First-principles data

compound  case  method  remark  ⟨Ba–X⟩ bond length [Å]  shortest Ba–X bond (X = any bonded atom) [Å]  effective coordination number (ECN) of barium  largest Ba displacement magnitude u_max from ideal positions [Å]  ⟨Sr–X⟩ bond length [Å]  shortest Sr–X bond (X = any bonded atom) [Å]
Ba-doped SrTiO₃ perovskite (3 Ba replacing Sr per 4 f.u.)  lowest arrangement found, (111) film at 0% biaxial strain, space group Pm  r²SCAN+rVV10  not checked against measurements; for one orientation of the dopants  2.818  2.750  11.9  0.09  2.780  2.693